Computed values

a-SiO₂ with free OH at 1.4 per nm², ligand transfer O* + POCl3 → O-POCl2* + Cl*, which hands Cl to a top Si atom (originally bonded to 4 O), 1.45 nm² cell by rev-vdW-DF2//r2SCAN+rVV10 (remark: not checked against measurements; a lower path may exist; one patch of a glass that a learned potential made; the site is in a strained three-membered ring; the surface is metastable, as it has a lower form) => forward activation barrier starting from the adsorbed reactant 2.18 eV, ΔETS (relative to the separated reactants) 1.45 eV, Ea,rev 3.12 eV, highest overall barrier between any state and a later state on the energy profile 2.18 eV
Y₂Si₂O₇ in the amorphous state, reaction Si-O + HF → Si-F + H-O of one molecule with one Si-O bond, at one 1.64 Å bond picked as typical, with the attacked Si bonded to 4 O, and the leaving O to 2 Si at an angle of 134° to the bond by r2SCAN+rVV10 (remark: barely checked against measurements; a learned potential made the glass; other bonds change too; probably about 0.2 eV too low, to judge by coupled cluster on molecules; the search is unsure in glasses with a metal; includes the molecule's move from another atom, where it may react more easily; leaves out any barrier to the bond's final parting) => ETS − E(lowest state of the molecule beside the bond) 0.15 eV
Si₀.₅Ge₀.₅(100)-(2×1) slab with every dimer atom bonded to a single F, etch step F(g) → F (on its neighbour Si), with the surface's Si-Si parted (the first reaction of F• near the Ge-Si back bond of (*Ge)(*Si)(*SiF)GeF), near the site: one Si atom starts bonded to Si at 2.34, Si at 2.37, Si at 2.37, Ge at 2.40 Å, 1.22 nm² cell by RPBE//r2SCAN+rVV10 (remark: r2SCAN+rVV10 missed its lab check on barriers; a barrierless path may exist; a lower path may exist; another bond may react more easily; one random arrangement of the alloy; semilocal DFT tends to lower or remove radicals' barriers; the etchant has already bound at the start; the saddle may be that of another motion) => activation barrier from the start of the path 0.44 eV, ΔETS (relative to the separated reactants) -2.64 eV
F-terminated wurtzite ZnO(101̄0) with 11.9 F/nm², ligand transfer F* + AlF(CH3)2 → CH3* + AlF2(CH3), which hands CH3 to a top Zn atom (originally bonded to 4 F and 1 O), 1.34 nm² cell by rev-vdW-DF2//r2SCAN+rVV10 (remark: r2SCAN+rVV10 missed its lab check on barriers; a higher saddle may lie on the way; the surface is metastable, as it has a lower form) => forward activation barrier starting from the adsorbed reactant 0.57 eV, ΔETS (relative to the separated reactants) -0.87 eV, reverse activation barrier relative to the adsorbed products 1.03 eV
Ge(100)(2×1) with two H atoms per dimer (one on each Ge), etch step (*Ge)2Ge(OH)2 + H2O(g) + NH3(g) → (*Ge)Ge(OH)3 + *GeH + NH3(g) (H2O breaking the Ge-Ge back bond, with NH3 as the proton's relay; once the site has reacted with 1 H2O), 1.28 nm² cell by rev-vdW-DF2//r2SCAN+rVV10 (remark: r2SCAN+rVV10 missed its lab check on barriers; a barrierless path may exist; a higher saddle may lie on the way; the saddle covers only a later part of the step) => E(TS) − E(adsorbed reactants) 1.66 eV, ΔETS vs. isolated reactants 0.68 eV
adsorbate-free InAs(110), reaction Sb(CH3)3(g) → Sb(CH3)2* + CH3* (dissociative adsorption; Sb(CH3)2 goes to the As atom and CH3 to the In atom) at two bonded surface atoms (bare In and bare As), 1.57 nm² cell by RPBE//r2SCAN+rVV10 (remark: r2SCAN+rVV10 missed its lab check on barriers; a higher saddle may lie on the way) => surface reaction barrier from the adsorbed reactant, E_act 1.88 eV, energy of the transition state above the separated reactants 1.75 eV, reverse reaction barrier 1.72 eV
a-Al₂O₃ with 7.2 F atoms/nm², etch step *AlF2 + *O + HF(g) + H2O(g) → *AlF2-F + *O-H + H2O(g), where F is shared with Al (HF splitting its H-F bond over AlF2 and O, with H2O as the proton's relay), at a site with one Al that starts bonded to F at 1.65, F at 1.72, O at 1.79 and O at 1.82 Å, 1.11 nm² cell by HSE06-D3(BJ)//r2SCAN+rVV10 (remark: not checked against measurements; a higher saddle may lie on the way; one patch of a glass that a learned potential made; one site of one small amorphous model; other bonds change too; the barrier may be largely the molecule's release from another site; the molecule first splits at other atoms; the saddle covers only a later part of the step; the surface is metastable, as it has a lower form) => E(TS) − E(adsorbed reactants) 0.71 eV, ΔETS vs. isolated reactants -1.44 eV
bare GaN(10-10), etch step (*N)2(*NH)GaF → the surface without it + GaF(g) (GaF leaving; once the site has reacted with 1 HF), 0.99 nm² cell by HSE06-D3(BJ)//r2SCAN+rVV10 (remark: not checked against measurements; a spin crossing wasn't calculated; it's only for a move to another site; the saddle may be that of another motion) => activation energy 3.84 eV, Ea,rev (from adsorbed products) 0.13 eV, overall reaction barrier, taken as the greatest climb from any state to a later one on the energy profile including desorption 7.00 eV
InGaZnO₄ in the amorphous state, reaction In-O + H2 → In-H + H-O of one molecule with one In-O bond, at one 2.2 Å bond picked for a low transition state, with the attacked In bonded to 5 O, and the leaving O to 2 Zn and 2 In at angles of 103°, 104° and 105° to the bond by r2SCAN on r2SCAN+rVV10 geometries (remark: barely checked against measurements; a learned potential made the glass; other bonds change too; probably about 0.2 eV too low, to judge by coupled cluster on molecules; the search is unsure in glasses with a metal; reducing the cations instead may be far more favourable; next to no barrier is left with zero-point energy) => ETS − E(lowest state of the molecule beside the bond) 0.04 eV
otherwise bare Si(001)-(2×1), reaction SiHCl2* → SiCl2* + H* (decomposition of an adsorbed fragment; the group's H moves to a surface Si atom that is three or more bonds from its site, and its Si atom bonds to a surface Si atom that is bonded to its site) at neighbouring atoms of two dimers in one row (Si-SiHCl2 and Si-H), 2.36 nm² cell by r2SCAN+rVV10 (remark: this method missed its lab check on barriers; a lower path may exist; the reference surface isn't in its lowest form; the reference surface relaxed to a lower form) => activation energy 1.11 eV, reverse reaction barrier 1.86 eV
β-phase Si₃N₄ (0001) surface functionalized with OH at 6.0 groups/nm² and NH at 6.0 groups/nm², etch step (*N)2(*NH)SiF + HCl(g) → (*N)(*NH)SiClF + *NH (HCl breaking the Si-N back bond (to *N)), 1.50 nm² cell by HSE06-D3(BJ)//r2SCAN+rVV10 with a CCSD(T) cluster correction (remark: r2SCAN+rVV10 missed its lab check on barriers; the surface is metastable, as it has a lower form) => E(TS) − E(adsorbed reactants) 1.79 eV
anatase TiO₂(001) without adsorbates, etch step *Ti + *OH + HCl(g) → *Ti-Cl + H2O(g) (HCl turning OH into H2O; once the site has reacted with 1 HCl), 1.28 nm² cell by HSE06-D3(BJ)//r2SCAN+rVV10 (remark: not checked against measurements; a higher saddle may lie on the way; a lower path may exist; a spin crossing wasn't calculated; the path doesn't form the gaseous product; the saddle covers only a later part of the step; the surface is metastable, as it has a lower form) => forward activation barrier starting from the adsorbed reactant 0.12 eV, ΔETS (relative to the separated reactants) -0.30 eV
amorphous Si2N2O with 1.7 NH2, 3.4 OH and 3.4 NH per nm², etch step (*N)(*O)2SiF + H2O(g) → (*O)2SiF(OH) + *NH (H2O breaking the Si-N back bond), at the Si that starts bonded to F at 1.59, O at 1.62, O at 1.62 and N at 1.70 Å, whose 1.70 Å bond breaks, 1.18 nm² cell by r2SCAN+rVV10 (remark: this method missed its lab check on barriers; a lower path may exist; its edge-sharing tetrahedra may be unusually reactive; one patch of a glass that a learned potential made; one site of one small amorphous model; the path runs on past a lower adduct; the surface is metastable, as it has a lower form) => E(TS) − E(adsorbed reactants) 1.60 eV, ΔETS vs. isolated reactants 0.75 eV, back-reaction barrier from an intermediate 1.20 eV
hydroxylated bixbyite In₂O₃(111) with 3.4×10¹⁴ cm⁻² bridging OH groups, reaction O-SnCl3* + H2O → O-SnCl2(OH)* + HCl (co-reactant's ligand exchange; following O-H* + SnCl4 → O-SnCl3* + HCl; the grafted Sn is bonded to one O and one OH of the surface), 1.78 nm² cell by RPBE//r2SCAN+rVV10 (remark: r2SCAN+rVV10 missed its lab check on barriers; no saddle was found; the barrier may be largely the molecule's release from another site) => surface reaction barrier from the adsorbed reactant, E_act 0.99 eV
adsorbate-free InP(110), reaction Ga(C2H5)3(g) → Ga(C2H5)2* + C2H5* (dissociative adsorption; Ga(C2H5)2 goes to the P atom and C2H5 to the In atom) at two top atoms that face each other across a trough (bare In and bare P), 1.47 nm² cell by HSE06-D3(BJ)//r2SCAN+rVV10 (remark: r2SCAN+rVV10 missed its lab check on barriers) => surface reaction barrier from the adsorbed reactant, E_act 0.10 eV, energy of the transition state above the separated reactants -1.58 eV, reverse reaction barrier 0.06 eV, energetic span δE, max(Ej − Ei) with state j after state i 0.10 eV
pristine monoclinic ZrO₂(1̄11), etch step *ZrCl + *O + HCl(g) → *ZrCl-Cl + *O-H, where Cl is shared with Zr (HCl splitting its H-Cl bond; once the site has reacted with 1 HCl), 1.33 nm² cell by RPBE//r2SCAN+rVV10 (remark: not checked against measurements; a barrierless path may exist; a higher saddle may lie on the way; no saddle was found) => activation barrier from the start of the path 0.62 eV